DFT results

Formula	Space group	System	Theory	ΔH_f (E_F = E_VBM + E_g/2) [eV]
ILaO9V2	Pbcm, orthorhombic	Zr_La, chemical potential limit: equilibrium with host decomposition phases	r2SCAN with HSE06 band edges	1.28